Simulation summary

- La$_5$YAg$_4$ [P4/mmm, #123], (101) face, 11.0 Å thick film: HISS density of states N(E) averaged over approximately E$_F$ ± 0.2 eV 0.773 states/eV per atom
- Hf$_3$VC$_4$ [Pm-3m, #221]: r²SCAN density of states N(E) averaged over approximately E$_F$ ± 0.4 eV 0.331 states/eV per atom
- TaVSi [P4/nmm, #129], (100) face, 12.3 Å thick film: HSE06 density of states N(E) averaged over approximately E$_F$ ± 0.2 eV 0.492 states/eV per atom
- CaYPt2 [P4/mmm], neutral Ca vacancy, 32-atom cell, from the pure elements: PBEsol formation energy 2.8 eV
- Mg$_2$LaZn$_4$ [I4/mmm, #139], (100) face, 3.5 Å thick film: r²SCAN surface energy σ 1.1 J/m²
- MgV$_5$Ru$_6$, film with its surfaces parallel to the (001) planes, t$_{film}$ ≈ 13 Å, surface ∥ parent {110}_cubic, outermost Ru → Os: PBEsol density of states N(E) averaged over approximately E$_F$ ± 0.2 eV 0.823 states/eV per atom
- MgVN$_2$ [R-3m, #166], (10-10) face, 5.0 Å thick film: PBEsol density of states N(E) averaged over approximately E$_F$ ± 0.2 eV 0.187 states/eV per atom, spin polarization near the Fermi level 34.95 %, largest atomic spin magnetic moment 0.953 μB
- MnRhTe [F-43m, #216]: PBEsol Debye characteristic temperature from elastic data 230.4 K
- Ba2Rh3PdSb4 [P-4m2], neutral Sb vacancy (site 3 of 3), 30-atom cell, from the pure elements: r²SCAN formation energy 2.5 eV
- perovskite LaNiO$_3$ [R-3c, #167], H-for-O substitution, substituted fraction x = 1/24: PBEsol (remark: doubtful) total magnetic moment per cell 0.000 μB
- Li$_2$MgZrSe$_4$ [P2/m, #10]: PBEsol volumetric mass density 4.622 g/cm3, mean nearest-neighbor separation 2.687 Å, lattice parameter a 6.620 Å, unit-cell parameter b 3.829 Å, c-axis length 6.678 Å, angle β between the conventional lattice vectors a and c 109.1 °
- Zr$_3$TiAs$_4$ [P3m1, #156]: r²SCAN lattice parameter a 3.787 Å, c-axis length 12.68 Å
- Sb$_{12}$Se$_2$Te$_{21}$ [R3, #146], intermediate pair: MACE-MPA-0+D3(BJ) (machine-learned potential) (remark: doubtful: the cell's symmetry or starting geometry may have kept it from a lower structure) pair interaction energy E$_{int}$ (negative values indicate attraction) -0.123 eV
- Zr$_5$Ti$_3$Pd$_2$Au$_2$ [Imm2, #44]: PET-OMat-S (machine-learned potential) ΔE$_f$ -0.4 eV atom⁻¹
- Li2IrSi3 [P63/mmc], (10-10) surface, 8.6 Å film: vdW-DF2 E$_{vac}$ − E$_F$ 4.1 eV
- SrHfIr2Al [I-4m2], neutral Ir vacancy, 25-atom cell: HISS density of states N(E) averaged over approximately E$_F$ ± 0.4 eV 0.417 states/eV per atom
- Bi$_2$Ge$_3$O$_9$ [P6$_3$/m, #176], B-for-Ge substitution, substituted fraction x = 1/6: HSE06 c-axis length 9.722 Å, mean distance between the dopant and its 4 nearest neighbours 1.463 Å, volume change per atom -4.232 %
- ScHf2Zn9 [C2/m]: PBEsol Debye characteristic temperature from elastic data 341.5 K
- YRh$_4$Ge$_2$ [P4$_2$/mnm, #136]: TM density of states N(E) averaged over approximately E$_F$ ± 0.4 eV 0.677 states/eV per atom
- Sr$_2$Pd$_3$InGe$_4$ [C222, #21], Si-for-Ge substitution (site 2 of 3), substituted fraction x = 1/12: MS0 (remark: doubtful: it includes the strain energy of another functional's geometry) energy of substitution 0.4 eV
- zircon ScVO$_4$, Re-for-Sc substitution, substituted fraction x = 1/6: r2SCAN+rVV10 (remark: doubtful: differences from other cells or methods may come from unequal k-meshes, smearings or other settings) largest atomic spin magnetic moment 1.329 μB
- Bi$_5$Se$_8$ [F-43m, #216], (001) face, 17.9 Å thick film: r2SCAN+D4+SOC density of states N(E) averaged over approximately E$_F$ ± 0.2 eV 0.370 states/eV per atom
- Na$_3$Sr$_3$AsSb$_2$ [P-62m, #189]: r²SCAN theoretical electronic band gap 1.6 eV
- Ge3SSeTe (0 1 0) [Cm, No. 8], film thickness 7.9 Å: HSE06 theoretical E$_g$^dir 1.310 eV